Simulation summary

compound & case & theory & remark & highest filled level relative to the polar Pca21 phase's (aligned at the anions) [eV] & lowest empty level relative to the polar Pca21 phase's (aligned at the anions) [eV] \\
\hline
Hf$_{0.5}$Zr$_{0.5}$O$_2$ in the tetragonal P42/nmc structure with Tb replacing 6.25% of the cations, charge-balanced by vacancies on 1.56% of the O sites & σ = 0, single SQS configuration, Hf$_{15}$Zr$_{15}$Tb$_2$O$_{63}$ & HSE06 on r²SCAN+rVV10 geometries & not checked against measurements; 4f levels left out & -0.10 & 0.82 \\
tetragonal (P42/nmc) ZrO2 with V on 3.12% of the cation sites and N on 1.56% of the anion sites & stress-free, one quasi-random Zr31VO63N cell & HSE06 on r²SCAN+rVV10 geometries & not checked against measurements & 0.08 & 0.41 \\
monoclinic Hf$_{0.5}$Zr$_{0.5}$O$_2$ (P21/c) alloyed with Al and W at 12.5% and 6.25% of the metal sites, respectively & σ = 0, single SQS configuration, Hf$_{13}$Zr$_{13}$Al$_4$W$_2$O$_{64}$ & HSE06 on r²SCAN+rVV10 geometries & not checked against measurements & 0.05 & 0.26 \\
tetragonal (P42/nmc) Hf0.5Zr0.5O2 with Sr on 6.25% of the cation sites and Nb on 12.5% of the cation sites & stress-free, one quasi-random Hf13Zr13Nb4Sr2O64 cell & HSE06 on r²SCAN+rVV10 geometries & not checked against measurements; the tetragonal cell is distorted, and is tetragonal only on average & -0.02 & 0.23 \\
tetragonal (P42/nmc) HfO2 with Y on 6.25% of the cation sites and Mo on 3.12% of the cation sites & stress-free, one quasi-random Hf29Y2MoO64 cell & HSE06 on r²SCAN+rVV10 geometries & not checked against measurements & -0.12 & 0.43 \\
tetragonal P42/nmc phase of Hf$_{0.5}$Zr$_{0.5}$O$_2$ with Al (6.25% of cation sites) and Ti (3.12% of cation sites), charge-balanced by vacancies on 1.56% of the O sublattice & σ = 0, single SQS configuration, Zr$_{15}$Hf$_{14}$Al$_2$TiO$_{63}$ & HSE06 on r²SCAN+rVV10 geometries & not checked against measurements; the tetragonal cell is distorted, and is tetragonal only on average & -0.05 & -0.18 \\
antipolar orthorhombic (Pbca) Hf0.5Zr0.5O2 with Ba on 6.25% of the cation sites and Nb on 12.5% of the cation sites & stress-free, one quasi-random Hf13Zr13Nb4Ba2O64 cell & HSE06 on r²SCAN+rVV10 geometries & not checked against measurements & 0.02 & -0.06 \\
monoclinic (P21/c) HfO2 with La on 12.5% of the cation sites and compensating vacancies on 3.12% of the O sites, with the dopants filling adjacent cation planes in turn, normal to the polar phase's c axis & stress-free, Hf28La4O62 cell & HSE06 on r²SCAN+rVV10 geometries & not checked against measurements; the polar phase is strongly distorted & -0.10 & 0.22 \\
antipolar Pbca phase of Hf$_{0.25}$Zr$_{0.75}$O$_2$ with Ga substituted on 12.5% of the cation sites and 3.12% of the O sites vacant for charge compensation & σ = 0, single SQS configuration, Zr$_{21}$Hf$_7$Ga$_4$O$_{62}$ & HSE06 on r²SCAN+rVV10 geometries & not checked against measurements; the polar phase is strongly distorted & -0.03 & -0.11 \\
Hf$_{0.75}$Zr$_{0.25}$O$_2$ (Pbcn, SG 60) with magnesium at 6.25% of cation sites, charge neutrality being kept by oxygen vacancies at 3.12% of oxygen sites & σ = 0, single SQS configuration, Hf$_{23}$Zr$_7$Mg$_2$O$_{62}$ & HSE06 on r²SCAN+rVV10 geometries & not checked against measurements & -0.29 & -0.15 \\
HfO$_2$ in the tetragonal P42/nmc structure with Eu replacing 18.8% of the cations, charge-balanced by vacancies on 4.69% of the O sites & σ = 0, single SQS configuration, Hf$_{26}$Eu$_6$O$_{61}$ & HSE06 on r²SCAN+rVV10 geometries & not checked against measurements; the polar phase is strongly distorted; a more distorted form of the stress-free polar phase is lower; the tetragonal cell is distorted, and is tetragonal only on average; nearer to cubic than to tetragonal; 4f levels left out & 0.05 & 0.20 \\
antipolar Pbca phase of Hf$_{0.5}$Zr$_{0.5}$O$_2$ with Tb substituted on 12.5% of the cation sites and 3.12% of the O sites vacant for charge compensation & σ = 0, single SQS configuration, Hf$_{14}$Zr$_{14}$Tb$_4$O$_{62}$ & HSE06 on r²SCAN+rVV10 geometries & not checked against measurements; 4f levels left out & -0.06 & -0.05 \\